adsorbed zinc cluster of 2 atoms on single-layer MoTe2, most favorable stacked or standing-up configuration
functional: r²SCAN+rVV10
minimum Zn-Zn interatomic distance in the cluster: 2.69 Å
shortest distance to a surface Te atom: 3.07 Å
cluster net charge from Bader analysis: 0.18 e
μ_spin(cluster), Hirshfeld: 0.0 Bohr magnetons
metal–support adhesion energy of the whole cluster, with the free cluster held in its adsorbed shape (positive if bound): 0.36 eV

adsorbed zinc cluster of 5 atoms on single-layer WS2, most favorable stacked or standing-up configuration
functional: r²SCAN+rVV10
minimum Zn-Zn interatomic distance in the cluster: 2.55 Å
shortest distance to a surface S atom: 3.12 Å
cluster net charge from Bader analysis: 0.27 e
μ_spin(cluster), Hirshfeld: 0.0 Bohr magnetons
metal–support adhesion energy of the whole cluster, with the free cluster held in its adsorbed shape (positive if bound): 0.76 eV